formula; symmetry; system; functional; n-type Seebeck coefficient S (CRTA, n = 10²⁰ cm⁻³, T = 300 K) [μV/K]; Seebeck coefficient at 300 K and a hole concentration of 10²⁰ cm⁻³ in the constant relaxation time approximation [μV/K]
RaTe₂; C2/c, No. 15; temperature: 300, doping: 20; a constant relaxation time in r²SCAN with spin-orbit coupling; -215; 230
LiCaSb; Pnma, No. 62; temperature: 300, doping: 20; a constant relaxation time in r²SCAN with spin-orbit coupling; -155; 62
Sr₃LaP₃; Cc, No. 9; temperature: 300, doping: 20; a constant relaxation time in r²SCAN with spin-orbit coupling; -308; 123